With r²SCAN, by a search for non-collinear orders, we obtain for Mo6Fe7 (R-3m) a net magnetisation with non-collinear spins allowed of 0.00 μB per formula unit. Calculations on the magnesium molybdenum oxide MgMo$_2$O$_4$ (Fd$\bar{3}$m) with r²SCAN+U, by a search for non-collinear orders yield a net magnetisation with non-collinear spins allowed of 0.00 μB per formula unit. With r²SCAN+U, by a search for non-collinear orders, we obtain for LiMo2O4 (Imma) a net magnetisation with non-collinear spins allowed of 0.00 μB per formula unit. With r²SCAN+U, by a search for non-collinear orders, we obtain for the manganese iron oxide MnFe$_3$O$_5$ (Cmcm) a net magnetisation with non-collinear spins allowed of 0.35 μB per formula unit. With r²SCAN, by a search for non-collinear orders, we obtain for D019 Mn$_3$Ge a net magnetisation with non-collinear spins allowed of 0.00 μB per formula unit. With r²SCAN+U, by a search for non-collinear orders, we obtain for bixbyite-type Fe$_2$O$_3$ a net magnetisation with non-collinear spins allowed of 0.00 μB per formula unit. With r²SCAN+rVV10, by a search for non-collinear orders, we obtain for the zinc manganese sulfide Zn$_3$MnS$_4$ (P3m1) a net magnetisation with non-collinear spins allowed of 0.00 μB per formula unit. Calculations on inverse spinel NiFe$_2$O$_4$ (Imma) with r²SCAN+U, by a search for non-collinear orders yield a net magnetisation with non-collinear spins allowed of 2.00 μB per formula unit. Calculations on the magnesium manganese nitride MgMnN$_2$ (R$\bar{3}$m) with r²SCAN, by a search for non-collinear orders yield a net magnetisation with non-collinear spins allowed of 0.00 μB per formula unit. With r²SCAN+U, by a search for non-collinear orders, we obtain for the iron oxide Fe$_7$O$_8$ (P$\bar{1}$) a net magnetisation with non-collinear spins allowed of 0.00 μB per formula unit. With r²SCAN, by a search for non-collinear orders, we obtain for orthorhombic perovskite CrLaO3 a net magnetisation with non-collinear spins allowed of 0.00 μB per formula unit. With r²SCAN+U, by a search for non-collinear orders, we obtain for MgFe3O5 (Cmcm) a net magnetisation with non-collinear spins allowed of 0.00 μB per formula unit.